DFT results

* Sr2Ag3In6 (P-62m, no. 189), (10-10) slab, 7.3 Å thick film: HSE work function 3.31 eV
* CaRh2Si2 (I4/mmm), (100) surface, 6.1 Å film: r2SCAN+SOC work function 4.26 eV